Q: What does PBE+D3(BJ) give for InGaS₂ (P3m1)?
A: The hole effective mass mh* harmonically averaged over directions is 0.302 mₑ, the polycrystalline shear modulus in the Voigt-Reuss-Hill approximation is 19.19 GPa, the Hill Young's modulus EH is 48.02 GPa, the elastic tensor component C11 is 88.59 GPa and the elastic tensor component C12 is 27.40 GPa.

Q: What does PET-OMat-S+D3(BJ) (machine-learned potential) give for Te₈I (C2) (two solute atoms far from each other) (remark: doubtful: it relaxed to a cell whose proportions differ from the given one's by over 8%)?
A: The binding energy Eb of the defect pair (negative for attraction) is -0.105 eV.

Task: estimate the MACE-MPA-0 (machine-learned potential) result for BaTaO₃ (Pm3̄m).
Answer: atomic volume 14 Å3/atom

Q: What does DFT-PBEsol give for Pd₃Hg (P6₃/mmc) (remark: doubtful: it includes the strain energy of another functional's geometry)?
A: The formation energy is -0.1 eV/atom.